formula  symmetry  method  remark  theoretical minimum direct band gap [eV]
CdHg2Te4Zn  P-4m2  GGA-PBEsol  doubtful: the gap is so narrow that the bands may be crossed or inverted  0.030